Computed values

1. rutile (titanium dioxide), biaxial ε_∥ = +0.75%, (100) plane: DFT (PBE) c lattice constant 2.986 Å, mass density 4.127 g/cc, avg. NN distance r_NN 1.965 Å, distance from oxygen to the closest atom in its first coordination shell 1.965 Å, longest O–neighbour distance in the first coordination sphere 2.004 Å, (100) out-of-plane strain -0.917 % [measured: unstrained TiO2 (rutile, P42/mnm): a = 4.594, c = 2.959 Å, density = 4.24 g/cm³]
2. Ti3V2CN4 (R-3m), +1.2% axial strain in the [11-20] direction: DFT-LDA c lattice constant 35.64 Å, mass density 5.856 g/cc, avg. NN distance r_NN 2.059 Å, distance from carbon to the closest atom in its first coordination shell 2.027 Å, longest C–neighbour distance in the first coordination sphere 2.035 Å, mean strain normal to the load axis -0.299 %
3. Tl2CrMnCl6 (P4/mmm), -3% uniaxial strain along [100]: DFT (PBE) c lattice constant 10.05 Å, mass density 4.853 g/cc, avg. NN distance r_NN 2.668 Å, distance from thallium to the closest atom in its first coordination shell 3.448 Å, longest Tl–neighbour distance in the first coordination sphere 3.627 Å, mean strain normal to the load axis 0.846 %
4. tetragonal calcium titanate (I4/mcm), +0.75% axial strain in the [100] direction: DFT (PBE) c lattice constant 7.815 Å, mass density 3.926 g/cc, avg. NN distance r_NN 2.057 Å, distance from titanium to the closest atom in its first coordination shell 1.954 Å, longest Ti–neighbour distance in the first coordination sphere 1.972 Å, mean strain normal to the load axis -0.175 % [measured: unstrained CaTiO3 (Pnma): density = 3.98 g/cm³ (298 K); unstrained CaTiO3 (tetragonal, I4/mcm): a = 5.498, c = 7.783 Å (high-temperature phase, between 1498 and 1634 K)]
5. TiNbN2 (P4/mmm), -1% axial strain in the [100] direction: DFT (PBE) c lattice constant 4.329 Å, mass density 6.867 g/cc, avg. NN distance r_NN 2.164 Å, distance from niobium to the closest atom in its first coordination shell 2.164 Å, longest Nb–neighbour distance in the first coordination sphere 2.171 Å, mean strain normal to the load axis 0.337 %
6. alpha-cristobalite SiO2 (P41212): DFT (PBEsol) (remark: doubtful) c lattice constant 7.041 Å [measured: a = 4.97, c = 6.94 Å (low-cristobalite)]
7. molybdenum mononitride (P6_3/mmc), -0.8% axial strain in the [11-20] direction: DFT (PBEsol) c lattice constant 11.32 Å, mass density 9.330 g/cc, avg. NN distance r_NN 2.143 Å, distance from molybdenum to the closest atom in its first coordination shell 2.128 Å, longest Mo–neighbour distance in the first coordination sphere 2.192 Å, mean strain normal to the load axis 0.193 % [measured: unstrained MoN (hexagonal): density = 9.2 g/cm³ (298 K)]
8. TaNbN2 (P-6m2), +1.5% axial strain in the [11-20] direction: DFT-LDA c lattice constant 5.691 Å, mass density 11.84 g/cc, avg. NN distance r_NN 2.200 Å, distance from niobium to the closest atom in its first coordination shell 2.206 Å, longest Nb–neighbour distance in the first coordination sphere 2.220 Å, mean strain normal to the load axis -0.350 %